Simulation summary

Fe3CoZr2O8 [C2/c]
functional: PBE+U
computed E_g sampled on the k-grid (possibly larger than the full-zone gap, set to 0 when less than 0.1 eV): 2.33 eV

TlFeHfF7 [Cmcm]
functional: DFT (r2SCAN)
computed E_g sampled on the k-grid (possibly larger than the full-zone gap, set to 0 when less than 0.1 eV): 1.29 eV

Li3Ni4SnO8 [P-1]
functional: PBE+U
computed E_g sampled on the k-grid (possibly larger than the full-zone gap, set to 0 when less than 0.1 eV): 0.22 eV

Li2CoF5 [C2/c]
functional: DFT (r2SCAN)
computed E_g sampled on the k-grid (possibly larger than the full-zone gap, set to 0 when less than 0.1 eV): 1.18 eV

AgFePO4 [P21/c]
functional: PBE+U
computed E_g sampled on the k-grid (possibly larger than the full-zone gap, set to 0 when less than 0.1 eV): 1.85 eV

Na2Mn3RuO8 [P63mc]
functional: DFT (r2SCAN)
computed E_g sampled on the k-grid (possibly larger than the full-zone gap, set to 0 when less than 0.1 eV): 0.00 eV

SmCo6Sn6 [P6/mmm]
functional: DFT (PBE)
remark: 4f levels left out
computed E_g sampled on the k-grid (possibly larger than the full-zone gap, set to 0 when less than 0.1 eV): 0.00 eV

Mo3MnC3 [Cmcm]
functional: DFT (PBE)
computed E_g sampled on the k-grid (possibly larger than the full-zone gap, set to 0 when less than 0.1 eV): 0.00 eV